Computed values

formula	theory	shortest distance across [Å]	interface dipole [eV]
film of L12 ThRh3 (100) on monoclinic AlNbO4 (001)	r2SCAN+rVV10	2.15	0.61